First-principles data

Al6GaAs7 [I-4m2, No. 119], Al_As[0] center (site 1 of 4), relative to the pure elements, supercell of 28 atoms / r2SCAN+rVV10 (remark: doubtful: it includes the strain energy of another functional's geometry) / energy of formation 3.41 eV
Ni8Y3La [Cm, No. 8] / mBEEF / electronic DOS in a window of about ±0.4 eV centered on the Fermi energy 0.626 states/eV per atom